DFT results

We ran r2SCAN+rVV10 on CsPaH2Br8 (P-1) and found that its field gradient Vzz (H) is 1.74 ×10²¹ V/m², its field gradient's asymmetry (H) is 0.01, its quadrupole coupling size (H) is 0.120 MHz and its highest NQR line (H) is 0.090 MHz.
We ran r²SCAN on RuCuSn4 (I4/mcm, no. 140) and found that its field gradient Vzz (Ru) is 1.33 ×10²¹ V/m², its field gradient's asymmetry (Ru) is 0.00, its quadrupole coupling size (Ru) is 14.7 MHz, its highest NQR line (Ru) is 4.42 MHz, its field gradient Vzz (Cu) is -5.33 ×10²¹ V/m² and its field gradient's asymmetry (Cu) is 0.00.
When Ni2RhSb (I-4m2, no. 119) is calculated with r²SCAN, the field gradient Vzz (Rh) is 2.48 ×10²¹ V/m², the field gradient's asymmetry (Rh) is 0.00, the field gradient Vzz (Sb) is -4.28 ×10²¹ V/m², the field gradient's asymmetry (Sb) is 0.00, the quadrupole coupling size (Sb) is 56.2 MHz and the highest NQR line (Sb) is 16.9 MHz.
When Hf4Cu2O (Fd-3m, no. 227) is calculated with r²SCAN, the field gradient Vzz (Cu) is 0.94 ×10²¹ V/m², the field gradient's asymmetry (Cu) is 0.00, the quadrupole coupling size (Cu) is 5.02 MHz, the highest NQR line (Cu) is 2.51 MHz, the field gradient Vzz (O) is 0.33 ×10²¹ V/m² and the field gradient's asymmetry (O) is 0.00.
When Rb2LiSrCl5 (Cmc21, no. 36) is calculated with r2SCAN+rVV10, the field gradient Vzz (Li) is 0.123 ×10²¹ V/m², the field gradient's asymmetry (Li) is 0.33, the quadrupole coupling size (Li) is 0.119 MHz, the highest NQR line (Li) is 0.061 MHz, the field gradient Vzz (Sr) is 3.75 ×10²¹ V/m² and the field gradient's asymmetry (Sr) is 0.68.
When KFe2(PO4)2 (P21/c, no. 14) is calculated with r2SCAN+U, the field gradient Vzz (K) is 2.46 ×10²¹ V/m², the field gradient's asymmetry (K) is 0.98, the quadrupole coupling size (K) is 3.58 MHz and the highest NQR line (K) is 2.06 MHz.
We ran r2SCAN+rVV10 on Ba2CdBiAs (Cmc21) and found that its field gradient Vzz (Cd) is -5.16 ×10²¹ V/m², its field gradient's asymmetry (Cd) is 0.39, its field gradient Vzz (Bi) is -56.0 ×10²¹ V/m², its field gradient's asymmetry (Bi) is 0.60, its quadrupole coupling size (Bi) is 571 MHz and its highest NQR line (Bi) is 92.3 MHz.
When LaHICl (P63mc) is calculated with r2SCAN+rVV10, the field gradient Vzz (Cl) is -0.31 ×10²¹ V/m², the field gradient's asymmetry (Cl) is 0.00, the quadrupole coupling size (Cl) is 0.603 MHz and the highest NQR line (Cl) is 0.301 MHz.
When Ba8As5Cl (I-4) is calculated with r2SCAN+rVV10, the field gradient Vzz (Cl) is 0.51 ×10²¹ V/m², the field gradient's asymmetry (Cl) is 0.00, the quadrupole coupling size (Cl) is 1.00 MHz and the highest NQR line (Cl) is 0.500 MHz.
When La6Co2In (C2/m, no. 12) is calculated with r²SCAN, the field gradient Vzz (Co) is 10.2 ×10²¹ V/m², the field gradient's asymmetry (Co) is 0.16, the quadrupole coupling size (Co) is 103 MHz, the highest NQR line (Co) is 22.1 MHz, the field gradient Vzz (In) is 2.64 ×10²¹ V/m² and the field gradient's asymmetry (In) is 0.51.
When FrGdO2 (P63/mmc, no. 194) is calculated with r²SCAN, the field gradient Vzz (Fr) is -53.0 ×10²¹ V/m², the field gradient's asymmetry (Fr) is 0.00, the field gradient Vzz (Gd) is 22.7 ×10²¹ V/m², the field gradient's asymmetry (Gd) is 0.00, the quadrupole coupling size (Gd) is 697 MHz and the highest NQR line (Gd) is 349 MHz.
We ran r²SCAN on La6ZnGa5 (Immm, no. 71) and found that its field gradient Vzz (Zn) is -0.52 ×10²¹ V/m², its field gradient's asymmetry (Zn) is 0.83, its quadrupole coupling size (Zn) is 1.53 MHz and its highest NQR line (Zn) is 0.417 MHz.
We ran r²SCAN on Sc2MgPt4In (P4/mmm, no. 123) and found that its field gradient Vzz (Mg) is 0.23 ×10²¹ V/m², its field gradient's asymmetry (Mg) is 0.00, its quadrupole coupling size (Mg) is 1.10 MHz, its highest NQR line (Mg) is 0.331 MHz, its field gradient Vzz (In) is -0.50 ×10²¹ V/m² and its field gradient's asymmetry (In) is 0.00.
When ScMn4Si2 (P42/mnm, no. 136) is calculated with r²SCAN, the field gradient Vzz (Sc) is -1.00 ×10²¹ V/m², the field gradient's asymmetry (Sc) is 0.22, the quadrupole coupling size (Sc) is 5.31 MHz, the highest NQR line (Sc) is 1.13 MHz, the field gradient Vzz (Mn) is -2.74 ×10²¹ V/m² and the field gradient's asymmetry (Mn) is 0.62.
When La2Pt4InSb3 (P-4m2) is calculated with r²SCAN, the field gradient Vzz (La) is -3.65 ×10²¹ V/m², the field gradient's asymmetry (La) is 0.74, the quadrupole coupling size (La) is 18.2 MHz, the highest NQR line (La) is 3.67 MHz, the field gradient Vzz (In) is -9.35 ×10²¹ V/m² and the field gradient's asymmetry (In) is 0.00.
When C2H10N2S4W (P212121, no. 19) is calculated with r2SCAN+rVV10, the field gradient Vzz (W) is 2.84 ×10²¹ V/m² and the field gradient's asymmetry (W) is 0.03.